* VNb<sub>3</sub>C<sub>2</sub>N<sub>2</sub> in P-6m2, (11-20) face, 9.1 Å film: DFT (PBE) surface energy per unit area 1.7 J m⁻²
* GaIn<sub>5</sub>N<sub>6</sub> in P31m, Zn on the In site (Zn<sub>In</sub>) (site 2 of 2), 1 in 15: MACE-MPA-0 (machine-learned potential) substitution energy 0.2 eV
* Rh2O3(II)-type indium oxide, (100) face, 11.9 Å film: vdW-DF-C09 E<sub>vac</sub> − E<sub>CBM</sub> 5.0 eV [experimental value: In2O3 (Ia-3): electron affinity 4.5 eV]
* GeAsSe, neutral As-on-Ge antisite (site 1 of 2) in a sheet, 24-atom cell: PBE+D3(BJ) highest spin magnetic moment among all atomic sites 0.196 μB